Computed values

When In replacing Mo (next to 6 S) in TiMoS$_3$Te in P3m1 (substitution level 1/6) is calculated with r2SCAN+D3(BJ), the ΔE$_{sub}$ is 3.39 eV.
When a neutral Y vacancy (next to 6 Se) in Y$_2$Tl$_2$SSe$_3$ in P3m1 (32-site supercell, all Δμ = 0 relative to the elemental phases) is calculated with DFT (LDA) (remark: doubtful: it includes the strain energy of another functional's geometry), the formation energy is 7.29 eV.
We ran vdW-DF3-opt1 on CaZn$_2$Bi$_2$ in P-3m1 and found that its density of states within about 0.2 eV of the Fermi energy is 0.078 states/eV per atom.
We ran GFN1-xTB (tight binding) on Al$_3$Ga$_3$NP$_3$As$_2$ in Pm and found that its longitudinal wave speed c$_L$ in a polycrystal is 5.561 km/s, its shear sound speed (polycrystalline) is 3.056 km/s and its Debye temperature Θ$_D$ from the average sound velocity is 371.1 K.
We ran DFT-PBEsol on PtGeTe in Pca2$_1$ and found that its frequency of the lowest Γ-point optical mode (negative values denote imaginary frequencies) is 84.49 1/cm.
We ran DFT-HSE06 on the (010) surface of ZnTiN2 in Pna21 (9.7 Å film) and found that its theoretical lowest direct bandgap is 3.364 eV.
We ran DFT-PBEsol on a (11-20) surface slab of HgGeS (thickness ~9 Å, Sn replacing the outermost Ge atoms) and found that its theoretical bandgap energy is 0.56 eV.
We ran PET-OMAD-S (machine-learned potential) on the (100) surface of AuAg8 in I4/mmm (12.9 Å film) and found that its E$_{surf}$ is 1.22 J/m2.
When a neutral Mo vacancy in VMoC in P3m1 (27-site supercell, all Δμ = 0 relative to the elemental phases) is calculated with vdW-DF-cx (remark: doubtful: it includes the strain energy of another functional's geometry), the formation energy is 3.94 eV.
When Ti3Fe2Pd in P4/mmm is calculated with DFT-HSE06 (remark: doubtful: it includes the strain energy of another functional's geometry), the formation energy per atom is -0.17 eV per atom.
We ran SCAN+rVV10 on neutral Cu in an interstitial position in In$_2$Al$_4$P$_5$Sb in P3m1 (36-atom supercell) and found that its largest local magnetic moment (spin contribution) is 0.100 μB.
When Sb replacing Se (site 4 of 4) in BeZn$_3$Se$_4$ in R3m (substitution level 1/16) is calculated with HSEsol, the theoretical highest occupied to lowest unoccupied eigenvalue gap is 0.000 eV.
We ran PET-MAD-S 1.6 (machine-learned potential) on Ga$_2$Al$_3$As$_4$Sb in Imm2 and found that its Debye temperature Θ$_D$ from the average sound velocity is 334.1 K.
We ran rSCAN on ZrSnS$_4$ in Imma and found that its hole effective mass (harmonic mean over directions) is 0.725 m_e.
We ran DFT-PBEsol on GaMoO$_4$F in P4/nmm and found that its Debye temperature Θ$_D$ from the average sound velocity is 456.9 K.
We ran WC on LiCu2TaSe3S in Cm and found that its excess enthalpy over a mechanical mixture of P-42m LiCu$_2$TaSe$_4$ and P-42m LiCu$_2$TaS$_4$ is -3.093 meV/atom.